intact Si-O bond near the SiO<sub>2</sub>/Si interface on the (001) face, 0.7 Å into the amorphous SiO2 from interface 1, total charge 0, reaction: among the atoms of Si-O + HF, a step that breaks F-H and forms Si-F and O-H
functional: hybrid DFT (HSE06)
remark: one path at one site in one model; the reactants have a lower arrangement; not checked against measurements
energy of the initial state with respect to the neutral site plus free HF: 0.18 eV

O vacancy near the interface of SiO<sub>2</sub> on polar 4H-SiC surfaces, 3.5 Å into the amorphous SiO2 from interface 1, the Si face, (0001), of 4H-SiC against SiO2, total charge 0, reaction: Si-Si + HF → Si-F + H-Si
functional: RPBE
remark: one path at one site in one model; only one step of a longer route, starting from an intermediate; not checked against measurements
energy of the initial state with respect to the neutral site plus free HF: 0.84 eV
transition-state energy relative to the isolated neutral site and gas-phase HF: 1.61 eV
ΔE<sub>FS</sub> vs. neutral site + HF(g): -1.26 eV